Computed values

bismuth monoselenide (BiSe) (R-3m, No. 166) by r2SCAN+D4 → B0 32 GPa